DFT results

crystal  symmetry  system  theory  remark  result
zinc orthotitanate  Imma  neutral missing Zn atom (6-fold site), vs. pure elements, 28 atoms/cell  vdW-DF-C09  doubtful: it includes the strain energy of another functional's geometry  formation energy 5.4 eV
BaMnAs2O8  C2/m  neutral missing As atom, 36 atoms per supercell  PBEsol  not the ground state  calculated gap between filled and empty levels 0.210 eV
Hf4Cu3AgGe8  I-42m  -  PET-OMAD-S (machine-learned potential)  -  bulk modulus 121 GPa
Rb4AuICl2  P2/m  neutral missing I atom, 32 atoms per supercell  PBE0  -  calculated widest gap near the Fermi level 2.827 eV; calculated gap between filled and empty levels 1.402 eV; net spin moment of the cell 1 μB; largest spin moment on one atom 0.009 μB